With r2SCAN+U+rVV10, we obtain for MnVOF$_{5}$·4H$_{2}$O (P2$_{1}$) a heat of formation of -1.8 eV/atom. With DFT-r2SCAN, we obtain for Sc2InHf2N3 (P63/mmc) a heat of formation of -1.7 eV/atom. With DFT-r2SCAN, we obtain for Sc2Te3 (Fddd) (no spin) a heat of formation of -1.4 eV/atom. With DFT-r2SCAN, we obtain for N$_{2}$Sn$_{3}$Sr$_{9}$ (P-3m1) a heat of formation of -0.8 eV/atom. With DFT-r2SCAN, we obtain for Ga$_{5}$LaNi$_{2}$ (Immm) a heat of formation of -0.6 eV/atom. Calculations on La3Nd2Sn4 (P21/c) with r2SCAN+rVV10 yield a heat of formation of -0.9 eV/atom. With r2SCAN+rVV10, we obtain for KHTeOF4 (P21) a heat of formation of -2.2 eV/atom. Calculations on Cu$_{2}$OTi$_{3}$ (P4$_{1}$32) with DFT-r2SCAN yield a heat of formation of -1.0 eV/atom. With DFT-PBEsol, we obtain for Ni$_{2}$Si$_{3}$Zr (I4/mmm) a heat of formation of -0.8 eV/atom. With DFT-r2SCAN, we obtain for AlGaN$_{2}$ (Pna2$_{1}$) a heat of formation of -1.1 eV/atom. Calculations on BaNaSn (Imm2) with DFT-r2SCAN yield a heat of formation of -0.5 eV/atom. Calculations on O$_{6}$Ra$_{4}$Zr (R-3c) with DFT-r2SCAN yield a heat of formation of -2.9 eV/atom. Calculations on K$_{2}$O$_{7}$U$_{2}$ (P2$_{1}$/c) with DFT-HSE06 yield a heat of formation of -3.1 eV/atom. In experiments on K2O7U2 (R-3m), the formation enthalpy is -3250.5 kJ/mol (298.15 K, solution calorimetry). With r2SCAN+U, we obtain for alpha-O$_{5}$V$_{2}$ (Pmmn) a heat of formation of -2.3 eV/atom. As measured, O5V2 (Pmmn) has a formation enthalpy of -1600 kJ/mol (298 K). Calculations on Ge$_{2}$Pt$_{3}$ (Pnma) with DFT-r2SCAN yield a heat of formation of -0.4 eV/atom. Calculations on Ba$_{2}$S$_{2}$Se$_{2}$Si (P2$_{1}$/m) with DFT-r2SCAN yield a heat of formation of -1.8 eV/atom. Calculations on Hf24Mo8C32N (P1) (no spin) with DFT-r2SCAN yield a heat of formation of -0.8 eV/atom. Calculations on MoO$_{24}$Sn$_{11}$ (Pmmm) with DFT-r2SCAN yield a heat of formation of -1.9 eV/atom. Calculations on PuIn3 (Pm-3m) with DFT-r2SCAN yield a heat of formation of -0.4 eV/atom. Calculations on Bi$_{8}$In$_{4}$Nb$_{3}$O$_{28}$Ta (P2/m) with DFT-HSE06 yield a heat of formation of -1.7 eV/atom. With DFT-r2SCAN, we obtain for Cu$_{2}$Ir (P-3m1) a heat of formation of 0.1 eV/atom. With r2SCANh, we obtain for Ca$_{7}$Cu$_{16}$MgS$_{16}$ (P-3m1) a heat of formation of -1.1 eV/atom. Calculations on O$_{16}$ReZn$_{7}$ (P1) with DFT-r2SCAN yield a heat of formation of -1.0 eV/atom. With DFT-r2SCAN, we obtain for Ga$_{4}$Pd$_{7}$Sm$_{3}$ (Immm) a heat of formation of -0.9 eV/atom.